When Ir$_3$Al$_4$ (C2/m, monoclinic) is calculated with DFT-r2SCAN, the theoretical E$_g$ is 0.00 eV.
When the MnNi$_3$(1 0 0) surface (I4/mmm, tetragonal) (5.2 Å slab) is calculated with vdW-DF2 (remark: not the ground state), the theoretical E$_g$ is 0.00 eV. In the lab, bulk MnNi3 (ordered fcc, Pm-3m) shows a band gap of 0 eV (metallic, no gap).
We ran DFT-r2SCAN on a neutral H interstitial in In2Al3P4Sb (Cm) (30-atom cell) and found that its largest host-atom relaxation distance is 1.030 Å.
We ran DFT-PBEsol on V$_5$W$_4$Ru (P4/mmm, tetragonal) and found that its ΔE$_f$ is -0.15 eV per atom.
We ran DFT-PBEsol on a Si dopant on an As site in FrRb$_2$Ag$_3$As$_2$ (R$\bar{3}$m, rhombohedral) (1 out of 8) and found that its substitution energy is 1.98 eV.
When the (10-11) surface of hcp Ni (P63/mmc) (9.4 Å film) is calculated with DFT-PBEsol, the surface energy γ is 2.42 J m⁻². Measurements on Ni (Fm-3m) find a mean surface energy of 2.28 J/m² (solid-vapor surface).
When the (010) surface of Cs2Cu2SSe (Amm2) (10.7 Å film) is calculated with HSE12s, the theoretical lowest direct bandgap is 2.065 eV.
We ran DFT-PBEsol on a P dopant on an O site (next to 3 Sn) in Mn$_2$Sn$_3$O$_8$ (C2/m, monoclinic) (1 out of 16) and found that its substitution energy is 3.81 eV.